{"formula": "rearranged F-containing amorphous HfO2 after replacement of 3.3 O/nm² with 2 F each", "case": "1.20 nm² slab cell", "xc": "HSE06//r2SCAN+rVV10", "remark": "a rebuilt layer, which a real surface needn't reach; one patch of a glass that a learned potential made; the slab may be too thin", "HOMO level of the slab's upper half relative to vacuum [eV]": -9.77, "conduction band minimum of the slab's upper half relative to vacuum [eV]": -3.41}
{"formula": "a-InGaZnO4", "case": "Zn atom (bonded to 4 O; 2.91 Å from the defect) at an O vacancy (charge +2; the missing O was bonded to 2 Ga and 1 Zn; nearest metals Zn at 1.8 Å, Ga at 2.2 Å, Ga at 2.3 Å, Zn at 2.9 Å and Zn at 3.4 Å)", "xc": "LAK on r2SCAN geometries", "remark": "such values missed their lab check; a learned potential made the glass", "zinc-67 quadrupolar coupling C_Q [MHz]": -20.4}
{"formula": "the gas-phase reaction SbI3 + H2O → SbI2(OH) + HI", "xc": "ωB97M(2)//PBE0-D3(BJ)", "remark": "not checked against measurements; the barrier from the reactants' complex may be much higher", "one-step enthalpic barrier at 298 K, measured from the isolated reactants [kJ/mol]": 65.3}
{"formula": "zinc(II) oxide (ZnO)", "case": "boron interstitial (B_i)", "xc": "DD-RSH-CAM", "remark": "this charge state isn't settled", "B–O nearest-neighbour bond length for charge +3 [Å]": 1.37, "B–O nearest-neighbour bond length for charge +1 [Å]": 1.35}
{"formula": "O interstitial in 5:1:6 (In:Ga:Zn) amorphous In-Ga-Zn oxide", "case": "at a site where it rests at charge 0 as a peroxide ion, with O bonded to Zn at 1.97 Å, Zn at 1.99 Å, and O bonded to In at 2.15 Å, In at 2.24 Å", "xc": "HSE06", "remark": "a learned potential made the glass; not checked against measurements, and a related check on crystals missed; a single hole may be bound too weakly; one site in one model", "correlation energy U [eV]": -0.91}
{"formula": "amorphous In-Ga-Zn oxide (In:Ga:Zn = 1:3:2)", "case": "O atom (bonded to 1 In, 1 Ga and 2 Zn; 2.90 Å from the defect) at an O vacancy (charge 0; the missing O was bonded to 1 In, 1 Ga and 1 Zn; nearest metals Zn at 1.5 Å, Ga at 1.6 Å, In at 2.5 Å, Ga at 3.1 Å and Ga at 3.1 Å)", "xc": "r2SCAN", "remark": "not checked against measurements; a learned potential made the glass; with the core hole its sign may differ", "initial-state contribution to the O 1s binding energy shift from the average over O atoms in the defect-free film [eV]": 0.23, "initial-state O 1s core-level shift (CLS) from the same atom's binding energy in the pristine structure [eV]": -0.22}
{"formula": "bare α-quartz SiO2(0001), closed by siloxane bridges", "case": "band of the antisymmetric deformation of CH3 bonded to N (mixed with the antisymmetric deformation of CH3 bonded to C; scissor of CH2 bonded to C and N; 8 modes per cell) at the reacting site after the step Hf(NEtMe)4 → Hf(NEtMe)3* + NEtMe*, 1.4 nm² per periodic cell", "xc": "r2SCAN+rVV10", "remark": "such values missed their lab check in r2SCAN+rVV10; the product may have lower forms", "harmonic wave number of the lowest-energy mode in the band [1/cm]": 1450, "harmonic wave number of the uppermost mode in the band [1/cm]": 1512}
{"formula": "dissociation of adsorbed MoOCl2 into MoOCl* and Cl* on Si-terminated Mo3Si(110)", "xc": "rev-vdW-DF2", "remark": "this method puts whole depositions too far uphill", "reaction energy relative to isolated adsorbed species, without coadsorbate interactions [eV]": -0.03}
{"formula": "the aqueous cleavage of the Ge-H bond of Ge(SiH3)(OH)2-H (a cluster model of SiGe) by HF", "case": "3 further explicit waters, etchant at 1 mol/L, direct path with no adduct", "xc": "PBE0-D3(BJ)/SMD//B3LYP-D4", "remark": "this method missed its lab check", "G(reactant complex) − G(separated reactants) at 25 °C [kJ/mol]": 13.1, "free energy change at 25 °C from the separate reactants to the transition state for Ge-F bond making, Ge-H bond breaking and H transfer [kJ/mol]": 106.0, "Gibbs energy ΔG of the post-reactive complex relative to the reactants at infinite separation (25 °C) [kJ/mol]": -8.3}
{"formula": "H-terminated Si(110) (one H per top-layer Si atom)", "case": "reaction Si-H* + SiMe3(NMe2) → Si-NMe2* + SiHMe3 (SiMe3(NMe2) = (dimethylamino)trimethylsilane), in-plane cell area 1.25 nm²", "xc": "ωB97M-V//r2SCAN+rVV10", "remark": "r2SCAN+rVV10 missed its lab check on barriers", "surface reaction barrier starting from the adsorbed state [eV]": 2.37, "energy of the transition state with respect to the separated reactants [eV]": 1.84}
{"formula": "bare Pt(111) slab", "case": "reaction Mo(cht)(CO)3 → Mo(cht)(CO)2* + CO* (Mo(cht)(CO)3 = tricarbonyl(cycloheptatriene)molybdenum), in-plane cell area 1.07 nm²", "xc": "r2SCAN+rVV10", "remark": "not checked against measurements; its electronic state is in doubt", "energy of the adsorbed products relative to the separated reactants, with surface annealing [eV]": -4.25}
{"formula": "polar orthorhombic ZrO2 (space group Pca2_1) with 3.12% of the cations replaced by La and 3.12% by Nb", "case": "cell relaxed to zero stress, single Zr30LaNbO64 SQS, all units switched together via the tetragonal structure", "xc": "HSE06 on r2SCAN+rVV10 geometries", "theoretical VBM–CBM gap (at the transition state) [eV]": 4.85}
{"formula": "zircon-type ZrSiO4", "case": "vacancy on the zirconium sublattice (V_Zr), charge +1, spin 1/2, about C1 symmetry, nucleus: Si with 4 O at 1.60 to 1.70 Å, 1.7 Å from the atom with the most spin", "xc": "DD-PBE0 on HSE06 geometries", "remark": "the state is in doubt; the isotropic part lacks core polarization", "Fermi-contact hyperfine coupling a for silicon-29 [MHz]": 32.7, "A_dip(²⁹Si) (A∥ = A_iso + 2A_dip) [MHz]": -1.04}
{"formula": "amorphous mixed oxide of indium, gallium and zinc in the atomic proportions 4:1:1", "case": "O atom (neighbours Zn at 1.95 Å (which has 4 O), Zn at 1.99 Å (5 O), Zn at 2.13 Å (4 O), In at 2.14 Å (3 O); 3.32 Å from the defect) at an O vacancy holding one H (charge 0; as H on metal; the missing O was bonded to 1 In and 2 Ga; nearest metals In at 1.9 Å, Zn at 2.0 Å, In at 2.4 Å, In at 2.5 Å and Ga at 3.4 Å)", "xc": "r2SCAN", "remark": "a learned potential made the glass; the structure isn't a minimum in HSE06; this form is never the stable one in HSE06", "local s spin magnetization inside the PAW sphere [electrons]": 0.004, "p component of the local spin magnetization in the PAW sphere [electrons]": 0.057}
{"formula": "tantalum metal (Ta)", "sg": "Im-3m", "case": "substitutional selenium (Se_Ta)", "xc": "r2SCAN + defect scattering theory", "residual resistivity per atomic percent in the dilute limit [μΩ cm per at.%]": 6.59}
{"formula": "amorphous mixed oxide of indium, gallium and zinc in the atomic proportions 2:2:1", "case": "O atom (bonded to 1 In, 1 Ga and 1 Zn; 3.36 Å from the defect) at interstitial H (charge +1; as a hydroxyl; nearest metals In at 2.6 Å, Ga at 2.6 Å, In at 2.7 Å, Ga at 2.7 Å and Ga at 3.0 Å)", "xc": "LAK on r2SCAN geometries", "remark": "such values missed their lab check; a learned potential made the glass", "¹⁷O quadrupolar coupling constant C_Q [MHz]": -3.21}